RPBE predicts that S diffusion along the coincidence interface of Rh(111) with Al-terminated α-Al2O3(0001) (matched at 3:1 surface cells, rotated by 30°, Al2O3 strained by -2.2% and -2.2%) (remark: the same calculation in r2SCAN missed its lab check; an idealized interface; the cell's two interfaces act on each other across the thin layer) has a diffusion barrier of the S_RhV_Rh pair along [-101] of 1.07 eV, a diffusion barrier of the S_RhV_Rh pair along [1-21] of 1.07 eV, a migration activation energy Em of interstitial(cy) S parallel to [-101] of 0.78 eV and a migration activation energy Em of interstitial(cy) S parallel to [1-21] of 0.78 eV.